| Formula | Case | Functional | Remark | Initial-state contribution to the O 1s binding energy shift from the average over O atoms in the defect-free film [eV] | Initial-state contribution to the O 1s binding energy shift, referenced to the same atom with no defect present [eV] |
|---|---|---|---|---|---|
| InGaZnO4 (amorphous, quench rate = 3 K/ps) | O atom (bonded to 2 In and 2 Ga; 2.84 Å from the defect) at an O vacancy holding one H (charge -1; as H on metal; the missing O was bonded to 3 In; nearest metals In at 1.9 Å, In at 1.9 Å, In at 2.0 Å, Zn at 2.9 Å and Ga at 3.5 Å) | r²SCAN | not checked against measurements; a learned potential made the glass; metals trap two of the electrons, and in HSE06 such forms are almost never as stable as charge +1; includes a lasting rearrangement of the glass; without the cell's charged background, about 0.2 eV higher per unit of positive charge; with the core hole its sign may differ | 0.39 | -0.10 |